Crystal  Space group  System  Theory  Result
ordered CoGe0.25Si0.75  #146  -2.4% biaxial strain in the (10-10) plane  GFN1-xTB (tight binding)  strain-induced change in total energy 12.52 meV atom⁻¹; mean in-plane normal stress in the tension-positive convention -7.550 GPa
ordered Hf0.6Zr0.4N  #166  -2.25% biaxial strain in the (0001) plane, other dimensions held  PBEsol  mean nearest-neighbour (NN) spacing 2.208 Å; minimum first-shell coordination distance d_min of Zr 2.255 Å; maximum first-shell bond length around zirconium 2.260 Å